Computed values

crystal & space group & case & functional & remark & ionization energy [eV] \\
\hline
Zr2N2Se & No. 194 & (0001) facet, outermost layer a half-occupied layer of Se, subsurface Zr, from the bulk band edges & HSE & - & 6.58 \\
Zn2Sn2Sb3P & No. 5 & (1 0 0) facet, outermost layer a half-occupied layer of Sb, subsurface ZnSn, from the bulk band edges & r²SCAN+rVV10 & - & 4.70 \\
manganese antimony telluride (MnSb2Te4) & No. 12 & (0 0 1) facet, outermost layer Te, subsurface Sb, Te and Mn, from the bulk band edges & HSE & - & 4.94 \\
CuHgSCl & Pmma & (001) surface, ending in Cl over Cu2Hg, from the bulk band edges & HSE & - & 6.49 \\
Sr2CoMoO6 & No. 2 & (1 0 -1) facet, outermost layer a half-occupied layer of Co, subsurface SrO2, from the bulk band edges & r²SCAN+U & - & 4.59 \\
Nb2Rh2GaSb & No. 122 & (1 0 1) facet, outermost layer a half-occupied layer of Rh, subsurface NbSb, Rh and NbGa, from the bulk band edges & HSE & - & 4.51 \\
scheelite-type LiBiF4 & - & (1 0 1) facet, outermost layer F, subsurface Li, from the bulk band edges & r²SCAN & - & 7.85 \\
α-FeP4 & P21/c & (131) surface, ending in 7 P over 5 P, from the bulk band edges & HSE & - & 5.81 \\
ZnGa2TeS3 & No. 1 & (0 0 1) facet, outermost layer a half-occupied layer of Ga, subsurface Te, from the bulk band edges & HSE & - & 5.68 \\
Y2ZrS5 & No. 62 & (1 1 0) facet, outermost layer S, subsurface 2 S, from the bulk band edges & r²SCAN & - & 5.81 \\
ZnFe2(AsO4)2(OH)2 & No. 14 & (0 0 1) facet, outermost layer O, subsurface a half-occupied layer of Fe2O2 and AsO, from the bulk band edges & r²SCAN+U & - & 7.31 \\
BiMgO(AsO4) & No. 2 & (0 1 0) facet, outermost layer O, subsurface As, from the bulk band edges & HSE & - & 8.58 \\
vacancy-ordered double perovskite Rb2PdCl6 & Fm-3m & (331) surface, ending in 2 Cl over RbCl, from the bulk band edges & r²SCAN+rVV10 & - & 7.42 \\
ZnInGaTe3S & No. 1 & (0 0 1) facet, outermost layer a half-occupied layer of Ga, subsurface Te, from the bulk band edges & HSE & - & 6.05 \\
Ba3Al2P4 & No. 62 & (0 0 1) facet, outermost layer Ba, subsurface P, from the bulk band edges & r²SCAN+rVV10 & - & 3.03 \\
Mg2Ga2Se3S2 & No. 164 & (0001) facet, outermost layer Se, subsurface Ga, from the bulk band edges & HSE & - & 5.34 \\
BiScSe3 & P21/m & (10-2) surface, ending in Se over Se and Sc, from the bulk band edges & r²SCAN+rVV10 & - & 5.35 \\
Ba3Sb4O & No. 14 & (0 1 1) facet, outermost layer Sb, subsurface Sb, from the bulk band edges & r²SCAN+rVV10 & - & 4.45 \\
RbInS2 & No. 15 & (0 0 1) facet, outermost layer S, subsurface Rb, from the bulk band edges & HSE & - & 6.08 \\
AlTiW2O8 & No. 2 & (0 1 0) facet, outermost layer 2 O, subsurface AlTiO2, from the bulk band edges & HSE & - & 4.40 \\
Be2GeSiAs4 & I-4 & (001) surface, ending in half a plane of As over BeSi, from the bulk band edges & HSE & - & 5.72 \\
ErVO4 & I41/amd & (110) surface, ending in 2 O over ErV, from the bulk band edges & HSE & 4f levels left out & 9.00 \\
half-Heusler ScRhTe & - & (1 1 1) facet, outermost layer a half-occupied layer of Te, subsurface Rh, from the bulk band edges & HSE & - & 5.02 \\
LaCoB3O7 & Cmme & (021) surface, ending in BO3 over B, from the bulk band edges & HSE & - & 6.57 \\
Y2Mo4O15 & No. 14 & (0 1 1) facet, outermost layer O, subsurface 2 O, from the bulk band edges & HSE & - & 8.91 \\
K2CuNbS4 & Fddd & (010) surface, ending in 2 S over K2CuNb, from the bulk band edges & HSE & - & 6.04 \\
rock-salt SrSe & Fm-3m & (100) surface, ending in SrSe over SrSe, from the bulk band edges & HSE & - & 5.09 \\
trirutile cobalt(II) antimonate & - & (0 0 1) facet, outermost layer SbO2, subsurface SbO2, from the bulk band edges & r²SCAN+U & - & 5.95 \\
CeRu4P12 & No. 204 & (1 0 0) facet, outermost layer 4 P, subsurface 4 Ru, from the bulk band edges & HSE & - & 5.14 \\
K2AgTaS4 & Fddd & (011) surface, ending in K over S, from the bulk band edges & r²SCAN+rVV10 & - & 4.52 \\
RbCON4H & No. 2 & (0 0 1) facet, outermost layer 2 N, subsurface RbN, from the bulk band edges & r²SCAN & - & 5.22 \\
magnesium disulfate (MgS2O7) & No. 2 & (0 1 0) facet, outermost layer a half-occupied layer of Mg, subsurface O, from the bulk band edges & r²SCAN & - & 9.11 \\